Simulation summary

At the r2SCAN+rVV10 level, HfRu2Ir2Ga2Al (space group R3m) shows a net spin moment of 0.00 μ_B/atom.

According to HSE, Be3P2 (beryllium phosphide) (space group I-42d, no. 122) has a hole Fermi surface complexity factor (HSE06) of 1.4, a hole mass m_h along the lowest-mass direction with the HSE06 hybrid functional of 0.35 m₀, a largest eigenvalue of the HSE06 hole effective mass tensor of 0.37 m₀, a HSE06 minimum direct VB1–VB2 splitting near the VBM of 0.04 eV, an assured N_v*K* for holes (HSE06) of 1.4 and an assured DOS mass m_d* for holes from HSE06 of 0.46 m₀.

According to Boltzmann transport at a constant relaxation time (r2SCAN's bands fitted to HSE06's, with spin-orbit coupling), SnZnCu2O4 (space group C2/m, no. 12) (temperature: 600, bands: hse06, doping: 21) has a maximum n-type power factor at 600 K (τ = 10 fs) of 7.8 μW/(cm K²), a (S²σ)_max for electron doping along the highest-PF axis (CRTA, τ = 10 fs, T = 600 K) of 7.9 μW/(cm K²), an n-type power factor anisotropy at 600 K (best-axis peak over worst-axis value at the same doping) of 1.0, a S (p-type, 10²¹ cm⁻³, 600 K, constant τ) of 229 μV/K, a hole conductivity effective mass at p = 10²¹ cm⁻³ and 600 K of 2.25 m₀ and a N_v*K* (p = 10²¹ cm⁻³, T = 600 K) of 4.5.

According to HSE, Mo4ZrZn2N8 (space group P2/m, no. 10) has a calculated band gap of 0.00 eV.

At the r²SCAN level, Zn2NaO2 (space group I4/mmm, no. 139) shows a ΔH_f of -0.97 eV per atom.

According to HSE, Ni2ScYSb2 (space group P-4m2, no. 115) (temperature: 300) has a κ_L along c at 300 K (HSE06, phonon BTE) of 7.71 W/(m·K) and a HSE06 gain in phonon thermal conductivity at 300 K on removing isotope scattering of 3.4 %.

At the r²SCAN level, Mo3W2Mg3N10 (space group R3m, no. 160) shows a net spin moment of 0.00 μ_B/atom.

According to r2SCAN+rVV10, InPd (space group Pm-3m, no. 221) has a net spin moment of 0.00 μ_B/atom.

At the r2SCAN+rVV10 level, Al2La3O7 (space group I4/mmm, no. 139) shows a theoretical density of 6.79 g/cm3, an E_compound − E_competing phases of 57 meV atom⁻¹, a cohesive energy of 6.90 eV per atom and a Fermi-level density of states of 0.19 per eV per atom.

According to HSE, B6TeO12 (space group P6, no. 168) has an average volume per atom of 8.3 Å3/atom.

According to r²SCAN, K3Ta3O12B2 (space group P-62m, no. 189) has a ΔH_f of -2.87 eV per atom.

At the r²SCAN level, Ti2W3Al (space group R-3m) shows a site magnetic moment (max.) of 0.28 Bohr magnetons, a μ_0M of 0.07 T, an abs((N_↑ − N_↓)/(N_↑ + N_↓)) at E_F of 26 % and an E(lowest non-FM order) − E(FM) of 4 meV per magnetic atom.

At the DD-r2SCANH level, CaV4O11 (space group Cmcm) shows a lowest direct band-to-band transition energy minus band gap in DD-r2SCANH of 0.04 eV.

At the Boltzmann equation in r2SCAN level, RuY3O6 (space group R-3, no. 148) shows a fractional contribution of intermode tunnelling to κ_ph at T = 300 K from the phonon Boltzmann equation in r2SCAN of 6.22 % and an average frequency-normalised phonon broadening at 300 K at the r2SCAN level of 1.7 %.

At the r²SCAN level, AlCu4Si (space group Amm2, no. 38) shows a modulus of elasticity in shear of 75 GPa and a Young's modulus of 193 GPa.

At the r2SCAN+rVV10 level, the (11-22) facet of BeTe (beryllium telluride) (space group P6_3mc, no. 186) (remark: may be polar) shows a surface formation energy of 0.79 J/m^2.